First-principles data

Formula; Space group; Method; Bulk modulus [GPa]
Ba2Pd; P42/mnm; r2SCAN meta-GGA; 20
ScZrTc4; P-3m1; r2SCAN meta-GGA; 214
Pb13Ga2Y5; Pmm2, No. 25; r2SCAN meta-GGA; 51
Ca2Y; P-3m1; r2SCAN meta-GGA; 23
MgSi8C8; R-3m, No. 166; r2SCAN meta-GGA; 206
VBrF2; C2/m, No. 12; r2SCAN+U+rVV10; 37
TiV2O7; Pa-3; r2SCAN meta-GGA; 68
YRuGeH; P4/nmm; r2SCAN meta-GGA; 106
In6SnO14H7; P1, No. 1; r2SCAN meta-GGA; 130
Sn5TiO3; P21, No. 4; r2SCAN meta-GGA; 46
spinel silver(I) molybdate; -; r2SCAN+U; 84
ordered Mg0.5Cd0.5Sb; P212121, No. 19; r2SCAN meta-GGA; 44
HfPN; P4/nmm; GGA-PBEsol; 188
CaBaSi; Pnma, No. 62; r2SCAN meta-GGA; 33
Hf3CN; R3m, No. 160; GGA-PBEsol; 193
MgBe4Se5; P21; r2SCAN+rVV10; 73
Nb5C4N; I4/m, No. 87; r2SCAN meta-GGA; 306
tungsten(VI) oxytetrachloride (WOCl4); I4, No. 79; r2SCAN+rVV10; 16
ordered Ta0.5Nb0.5Ni4; P4/m, No. 83; r2SCAN meta-GGA; 232
In2Au3La; P63/mmc, No. 194; r2SCAN meta-GGA; 84
Pt4BeS5; P-4m2, No. 115; r2SCAN meta-GGA; 132
Ga2CdGeAs4; P2221, No. 17; r2SCAN+rVV10; 68
Cs5V2Se6; C2/m; GGA-PBEsol; 9
TiPtO4; P21/m, No. 11; r2SCAN meta-GGA; 137
HfSc2LiO2N2; Pmmm, No. 47; r2SCAN meta-GGA; 213
Co3Fe2W2Ti3NaAs6; P3m1, No. 156; r2SCAN meta-GGA; 115
PbBiFeTiO6; R3; r2SCAN+U; 118
RhAsSe; P213, No. 198; r2SCAN+D4; 148
Lu4GeMo3O14; R3, No. 146; r2SCAN+U; 184
HgAl2SiAs4; P-42m; r2SCAN+rVV10; 74
Ni6Fe3S8; R-3m; r2SCAN meta-GGA; 87
La5CuBi3; P63/mcm; GGA-PBEsol; 58